We ran r2SCAN on Al3Fe8 (space group R-3m, rhombohedral) and found that its ΔHf is -0.1 eV atom⁻¹.
When ScInTe3 (space group Cmc21) is calculated with G0W0 from r²SCAN, the onset of fast impact ionization (II) by conduction electrons in one-shot GW is 4.25 eV, the one-shot GW band gap adopted for the impact-ionization rate calculation is 1.48 eV, the onset of fast hole impact ionization (II) in one-shot GW is 3.9 eV and the electron lifetime τ(Ec + 15 eV) from G_0W_0 is 0.47 fs.
When V8BaO16 (space group P-1, triclinic) is calculated with r²SCAN+U, the B0 is 143 GPa.
When FeCaOSe(013) (space group Pnma, orthorhombic) is calculated with r2SCAN, the ionization energy is 3.8 eV.
We ran r2SCAN on orthorhombic WP(101) and found that its E_surf is 1.5 J/m2.
When ZrHf2Ge2 (space group P4/mbm, tetragonal) is calculated with r2SCAN, the r2SCAN full-QHA average linear CTE at room temperature is 8.6 ppm/°C and the absolute ratio of negative- to positive-Grüneisen mode contributions to thermal expansion at room temperature, calculated with r²SCAN is 0.00 %.
When HfCs2Cl4F2 (space group C2/m, monoclinic) is calculated with HSE06, the computed band gap is 5.7 eV.
When BaSi6ON8 (space group Imm2, orthorhombic) is calculated with r2SCAN, the cell volume per atom is 12 A^3/atom.